Formula	Symmetry	Functional	Mean distance from the Si site to its 2 nearest neighbours [Å]
Rb4ZnCdSiSn	Cm, no. 8	HSE06	2.465
Si2H8N2	P21/c	HSE06+D3	1.488